Calculated properties

Q: What does PBE give for BaSc<sub>2</sub>B<sub>2</sub>O<sub>7</sub> (R32)?
A: The average volume per atom is 18.0 A^3/atom.